Calculated properties

Task: estimate the r2SCAN+rVV10 result for HfSbPS₆ [P2₁].
Answer: theoretical minimum direct band gap 1.37 eV

Q: What does r2SCAN+rVV10 give for Sc2MgGeP4 [Pm]?
A: The mass density is 3.23 g/cc, the energy relative to competing phases is 59 meV atom⁻¹, the atomisation energy per atom is 4.56 eV/atom and the DOS at E$_{F}$ is 0.05 per eV per atom.